Computed values

At the r2SCAN molecular dynamics level, the recoil ejection of H3O from the surface of α-cristobalite SiO<sub>2</sub>(101) (4.9 single Si–OH per nm²) modified with HCl at 2.5 nm⁻² (kick along the outward normal to the group H3O as a whole, which has no covalent bonds to the surface and whose O lies 0.99 Å below the highest atom, 1.63 nm² cell at 0 K, one trajectory after a recoil of 1.678 eV, the departing fragment being the kicked atoms with any ligands that hung on them, less any that have broken away) (remark: may be off, as the trajectory didn't conserve energy well) shows a Δz of the departing fragment at 119.89 fs of 3.52 Å, a Δz of the departing fragment at 146.65 fs of 4.02 Å, a Δz of the departing fragment at 179.56 fs of 4.51 Å and a Δz of the departing fragment at 223.36 fs of 5.00 Å.
According to r2SCAN molecular dynamics, the recoil ejection of HfS from the surface of reconstructed bare m-HfO<sub>2</sub> (001) doped with S on O sites (0.9 nm⁻²) (kick along the outward normal to the group HfS as a whole with ligands that it shared with its neighbours, which has 5 Hf-O and 2 S-Hf bonds to the surface and whose Hf lies 0.88 Å below the highest atom, 1.06 nm² cell at 0 K, one trajectory after a recoil of 21.61 eV, the departing fragment being the kicked atoms with any ligands that hung on them, less any that have broken away) has a Δz of the departing fragment at 118.75 fs of 3.53 Å, a Δz of the departing fragment at 155.43 fs of 4.01 Å, a Δz of the departing fragment at 198.06 fs of 4.51 Å and a Δz of the departing fragment at 242.65 fs of 5.03 Å.
According to r2SCAN molecular dynamics, the recoil ejection of AlCl from the surface of α-Al<sub>2</sub>O<sub>3</sub>(0001), initially bare, with O replaced by 2 Cl at 2.9 per nm² (kick along the outward normal to the group fragment of 1 Al and 1 Cl as a whole, which has 2 Al-O and 2 Al-Cl bonds to the surface and whose Al lies 1.64 Å below the highest atom, 1.37 nm² cell at 0 K, one trajectory after a recoil of 9.496 eV, the departing fragment being the kicked atoms with any ligands that hung on them, less any that have broken away) (remark: may be off, as the trajectory didn't conserve energy well) has a Δz of the departing fragment at 9.61 fs of 0.51 Å, a Δz of the departing fragment at 21.25 fs of 1.04 Å, a Δz of the departing fragment at 34.69 fs of 1.56 Å, a Δz of the departing fragment at 48.77 fs of 2.04 Å, a Δz of the departing fragment at 64.82 fs of 2.53 Å and a Δz of the departing fragment at 84.37 fs of 3.06 Å.
According to r2SCAN molecular dynamics, the recoil ejection of AlF from the surface of AlN(0001) partially F-terminated, 3 F to every 4 top-layer Al (kick along the outward normal to the group AlF as a whole with ligands that it shared with its neighbours, which has 3 Al-N and 1 F-Al bonds to the surface and whose Al lies 1.81 Å below the highest atom, 1.00 nm² cell at 0 K, one trajectory after a recoil of 13.7 eV, the departing fragment being the kicked atoms with any ligands that hung on them, less any that have broken away) has a Δz of the departing fragment at 104.63 fs of 3.53 Å, a Δz of the departing fragment at 127.31 fs of 4.01 Å and a Δz of the departing fragment at 163.78 fs of 4.50 Å.